First-principles data

Formula, System, Functional, Germanium–hydrogen separation along the bond to the leaving group [Å], d(Ge–O) of the new bond [Å], Bond angle between the newly attached and departing groups [deg]
intermediate in the aqueous oxidation of the Ge-H bond of Ge(GeH3)F2-H (a cluster model of germanium) by peracetic acid, "3 further explicit waters, etchant at 1 mol/L, multistep oxidation; at this point: adduct", B3LYP-D4/C-PCM, 1.536, 2.102, 82